triclinic C<sub>9</sub>H<sub>7</sub>Sb<sub>3</sub> [P-1] by LDA (remark: doubtful: it includes the strain energy of another functional's geometry) -> formation energy 0.39 eV/atom